[rev-vdW-DF2 on r2SCAN+rVV10 geometries] isolated Ag atom on defective free-standing ML 1T-HfSe2 (one V_Se, upper Se sublayer) (remark: not checked against measurements): barrier to pass through the sheet from where it lands (from above) = 2.28 eV, barrier to pass through the sheet from where it lands (from below) = 0.43 eV
[rev-vdW-DF2 on r2SCAN+rVV10 geometries] one Cl atom on free-standing monolayer h-BN with a divacancy (remark: r2SCAN+rVV10 missed the one such barrier measured; bonds of the sheet break open; only between two bound sites, not for getting free; leaving the opening costs more; partly strain, at r2SCAN+rVV10's lattice constant): barrier to pass through the sheet from where it lands = 0.82 eV